DFT results

Calculations on Sn(SCN)F (Pnma) with r2SCAN+rVV10 and r2SCAN yield a position of the strongest Raman peak of 119 cm^-1, a percentage share of the strongest Raman line in the spectrum's area of 20, a scattering efficiency of the strongest Raman-active phonon of 750 ×10⁻⁹ per cm per sr, a Raman efficiency summed over all modes of 3800 ×10⁻⁹ per cm per sr and a ⟨ε∞⟩ of 4.02. With r2SCAN+rVV10 and r2SCAN, we obtain for Li2C6H4O8S2·2H2O (P-1) a position of the strongest Raman peak of 1080 cm^-1, a percentage share of the strongest Raman line in the spectrum's area of 17, a scattering efficiency of the strongest Raman-active phonon of 110 ×10⁻⁹ per cm per sr, a Raman efficiency summed over all modes of 620 ×10⁻⁹ per cm per sr and a ⟨ε∞⟩ of 2.64.